Calculated properties

compound  symmetry  case  theory  volume [Å³ per atom]
HfPbSi2O8  Imm2  at 5 GPa  DFT-PBEsol  10.2
Si2C3  R3m  -  r2SCAN+rVV10  9.9